crystal	space group	system	functional	remark	result
Au on Mo's site in free-standing monolayer 2H-MoSe2	-	-	r2SCAN+rVV10 + SOC	such values missed their lab check	transition level above valence band (0/-1) 1.03 eV; transition level below conduction band (0/-1) 0.43 eV; transition level relative to the vacuum level (0/-1) -4.45 eV; transition level above valence band (-1/-2) 1.87 eV; transition level below conduction band (-1/-2) -0.41 eV; transition level relative to the vacuum level (-1/-2) -3.61 eV
Ru (ruthenium)	P63/mmc, #194	substitutional Cl atom	DFT (r2SCAN)	not checked against measurements	formation energy relative to that of Cl's most stable site 0.00 eV
In3AlAs4	P-43m	tungsten-on-aluminum substitution (W_{Al}), an ordered alloy	r2SCAN+rVV10	-	distance from the W atom to its nearest neighbour, As (charge +1) 2.46 Å; displacement of the W atom from the lattice site (charge +1) 0.01 Å
hydroxylated monoclinic HfO2(-111) surface (2.3 terminal OH/nm², 2.3 bridging OH/nm²)	-	surface O atom (bonded to H and Hf; accepting an H bond from O; level with the surface's top heavy atom; one of 3 alike)	r2SCAN+rVV10	-	bond length O-H 0.96 Å; bond length O-Hf 2.03 Å; hydrogen-bond length from H to its acceptor (accepted from O) 1.74 Å
TiO2 (rutile)	-	(110) film clamped to the lattice of RuO2, space group Cmm2, the ideal rutile cell's axes a ≤ b	PBEsol on r2SCAN+rVV10 geometries	this method missed its lab check	optical permittivity along a 7.54; optical permittivity along b 7.54; optical permittivity along c 7.94
monoclinic P21/c ZrO2 with 3.12% cation-site Mg doping and 1.56% of O sites vacant for charge compensation	-	clamped to the polar phase's (001) plane at +3% biaxial strain, in its own lowest orientation, one quasi-random Zr31MgO63 cell	r2SCAN+rVV10	-	volume per cation site 35.59 Å³; mean in-plane stress (positive if tensile) 3.9 GPa
amorphous In-Ga-Zn oxide (In:Ga:Zn = 1:3:2)	-	Ga atom (with a share of the trapped electrons; neighbours O at 1.83, 1.88 and 1.95 Å; nearest metal Ga at 2.87 Å; 1.61 Å from the defect) at an O vacancy (charge 0; the missing O was bonded to 2 Ga and 1 Zn; nearest metals Ga at 1.6 Å, Ga at 1.7 Å, Zn at 1.8 Å, Ga at 3.7 Å and Zn at 3.9 Å)	HSE06 on r2SCAN geometries	such values missed their lab check; a learned potential made the glass	quadrupole coupling C_Q of ⁷¹Ga 15.0 MHz; field-gradient asymmetry η 0.74
elementary step Al(CH3)2I* + * → Al(CH3)2* + I* on Mo(110)	-	-	harmonic transition-state theory on RPBE//rev-vdW-DF2	the path may rise further; only an estimate, as no saddle converged; a reactant or product has no intact minimum	log10 of the backward rate constant in s⁻¹ (300 °C, per site at unit coverages) -4.7
Σ83 [1-10](119) symmetric tilt GB in FCC Ag	-	-	DFT (PBEsol)	not checked against measurements; a lower structure may exist; the cut leaves faces that lie above the crystal's plain ones; may depend on the cell's size	work of separation 2.00 J/m²
RuAl	Pm-3m	freestanding 1.81-nm-thick (111)-oriented thin film, 21 atomic layers, both faces Al-terminated	PBEsol on rescaled r2SCAN geometries	-	density of states at the Fermi level 0.826 states/(eV atom)
SF6 adsorbed on fluorinated β-Ga2O3(010), with 2.9 terminal F and 8.7 bridging F per nm²	-	coverage 0.73 per nm², intact	r2SCAN+rVV10	the surface is metastable, as it has a lower form	net Bader charge on the adsorbate 0.00 e; vacuum level shift on adsorption -0.31 eV
gas-phase EI fragmentation pathway TaCl2(OH) + e⁻ → TaCl(OH) + Cl⁺ + 2e⁻	-	-	r2SCAN-D4//ωB97X-D3(BJ)	not checked against measurements; a ground state's spin is unsure	thermochemical threshold energy at 0 K 17.98 eV